Computed values

compound; symmetry; system; method; remark; energy per atom referenced to the C2/m-ordered phase with 53% unlike pairs [meV per atom]
Ti5S4Se6; Cm; Cm order with 50% unlike pairs; SevenNet-l3i5 (machine-learned potential); doubtful: it includes the strain energy of another functional's geometry; -1.366